[SevenNet-0 (machine-learned potential)] hexagonal Al3NiTi2 (P6_3/mmc, #194): K0 = 142 GPa
[PBEsol] tetragonal MoTa2HfC4 (I-4m2, #119): K0 = 321 GPa
[SevenNet-l3i5+D3(BJ) (machine-learned potential)] triclinic Hg2Cd3STe4 (P1, #1): K0 = 40 GPa
[MACE-MPA-0 (machine-learned potential)] hexagonal AuNi7PdAgSr2 (P-6m2, #187): K0 = 97 GPa